{"compound": "CdTe", "space_group": "F-43m", "system": "30° Shockley partial, Burgers vector 1/6⟨112⟩, line along ⟨110⟩, glide plane (111), core structure: shuffle set, without the glide set's core column, dipole array with cores 21 Å apart", "method": "r²SCAN", "remark": "not checked against measurements; the cell has little or no gap, so it may not be converged", "shortest Cd-Te bond length at the Cd core [angstrom]": 2.72, "length of the most extended cadmium–tellurium bond at the cadmium core [angstrom]": 2.95}